Calculated properties

the reaction MoO2I2* → MoO2I* + I* on Mo(111) by rev-vdW-DF2 (remark: it probably has a faster way to split) -> Mo-I separation at the saddle point for the dissociating bond 4.34 Å, magnitude of the imaginary frequency at the transition state in the rigid-slab approximation 37 cm⁻¹, transition-state net Bader charge of the adsorbate -2.00 e, ZPE(TS) − ZPE(reactant state) 0.00 eV